| crystal | space group | theory | bulk modulus [GPa] |
|---|---|---|---|
| Ba2 Mg1 S3 | P-3m1, #164 | r2SCAN meta-GGA | 52 |
| Co2 Ga3 Mn1 | P4/mmm, #123 | r2SCAN meta-GGA | 150 |
| HfH2S2 | C2/m | rev-vdW-DF2 | 19 |
| Pt1 Rh6 | C2/m, #12 | r2SCAN meta-GGA | 281 |